Calculated properties

[r²SCAN] RuTa5 (C2/m, #12): mean Bader atomic volume of tantalum = 16.7 Å^3, mean Bader atomic volume of ruthenium = 19.5 Å^3
[r²SCAN] Ir2La2Ca (P4/mbm, #127), recoil-free γ-ray resonance absorption by iridium-193: Ir IS vs. Ir metal = 2.56 mm/s